When Al7 As5 P2 (R3m) is calculated with LDA, the CBM effective mass is 0.34 m₀.
When ordered CoGe0.25Si0.75 (R3) (+0.75% biaxial strain in the (0001) plane) is calculated with PBE, the average volume per atom is 11 Å3/atom.
When Co1 Ir1 (R-3m) (-1.6% biaxial strain in the (11-20) plane) is calculated with PBE, the magnetic moment is 0.0 Bohr magnetons per atom.
We ran PBEsol on Bi1 La4 Sb3 (Pm-3m) and found that its calculated E_g is 0.0 eV.
We ran PBE+D3 on Al2 B3 N4 P1 (Imm2) (+1.12% shear strain between [001] and [100]) and found that its calculated minimum direct band gap is 1.079 eV.
We ran HSE06@PBE on a two-dimensional crystal of In1 Sb1 Se1 Te2 (+1.5% biaxial strain in its plane) (remark: doubtful) and found that its EA is 4.9 eV.
When Al2 Ga1 In1 Se6 (R3) is calculated with WC, the B_0 is 70 GPa.
We ran PET-OMat-S (machine-learned potential) on BaTe3 (P-421m) (+2.4% uniaxial strain along [100], other dimensions held) and found that its min. optical phonon freq. at Γ (imag. as negative) is 15.10 cm⁻¹.
When KZnP (P63/mmc) (-1% biaxial strain in the (0001) plane) is calculated with PBE+D4 (remark: without LO-TO splitting), the highest phonon wavenumber at q = 0 (without LO–TO splitting) is 359 cm⁻¹.
Measurements on AlP (F-43m) at ambient pressure find an electronic permittivity of 7.54. We ran PBEsol on wurtzite AlP (at 0.5 GPa) and found that its min. optical phonon freq. at Γ (imag. as negative) is 96.82 cm⁻¹ and its average high-frequency dielectric constant is 8.402.
We ran PBE on Co1 Mo2 (Fm-3m) (at 6 GPa) and found that its density of states within about 0.2 eV of the Fermi energy is 1.222 states/eV per atom.
We ran PBE on K4AgAuSbAs (Cm) and found that its CBM effective mass is 0.33 m₀.
We ran revTPSS on NaLiS2 (P63/mmc) (+3% biaxial strain in the (0001) plane) and found that its average volume per atom is 21 Å3/atom.
We ran PBEsol on a two-dimensional crystal of Ga1 Se1 (+0.8% uniaxial strain along a shortest lattice vector) and found that its EA is 3.8 eV.
We ran PBE on BaAlSiH (P3m1) (+1% biaxial strain in the (0001) plane) (remark: doubtful) and found that its hole eff. mass (directional harmonic avg.) is 0.687 m₀.
When Be4Se3S (P-43m) (-3% biaxial strain in the (111) plane) is calculated with GFN1-xTB (tight binding), the E(ε) − E(0) is 23.29 meV per atom and the mean in-plane normal stress in the tension-positive convention is -8.052 GPa.